DFT results

Task: estimate the DFT (r2SCAN) result for the (010) surface of SnNbO4 (space group Cm).
Answer: E$_{surf}$ 0.63 J m-2

Task: estimate the r2SCAN+rVV10 result for the (010) surface of Cs5Ba4Ta4O16 (space group Cmmm).
Answer: E$_{surf}$ 0.06 J m-2

Task: estimate the DFT (r2SCAN) result for the (102) surface plane of TlAgZn$_2$Se$_4$ (space group #121).
Answer: E$_{surf}$ 0.34 J m-2

Task: estimate the DFT (r2SCAN) result for the (11-23) surface of ZrGa2 (space group P63/mmc).
Answer: E$_{surf}$ 1.47 J m-2